First-principles data

Ga<sub>6</sub>AlSn in P4/mmm, neutral gallium vacancy (next to 4 Al and 8 Ga), 32-atom supercell / PBEsol / average outward displacement of the defect's nearest neighbors: -0.102 Å
Fe<sub>3</sub>PtPd<sub>2</sub>Ni<sub>2</sub> in Cm, neutral palladium on the iron site (next to 2 Fe, 4 Ni, 4 Pd and 2 Pt), 32-atom supercell / PBEsol / average outward displacement of the defect's nearest neighbors: 0.034 Å / maximum host-atom displacement Δr<sub>max</sub>: 0.119 Å
PtPdNi<sub>3</sub> in C2/m, neutral palladium on the nickel site (next to 10 Ni and 2 Pt), 30-atom supercell / r2SCAN / average outward displacement of the defect's nearest neighbors: 0.052 Å / maximum host-atom displacement Δr<sub>max</sub>: 0.105 Å
K<sub>2</sub>NaInI<sub>4</sub> in P2/m, neutral potassium vacancy (site 1 of 2), 32-atom supercell / HSE06 / average outward displacement of the defect's nearest neighbors: 0.146 Å / maximum host-atom displacement Δr<sub>max</sub>: 0.388 Å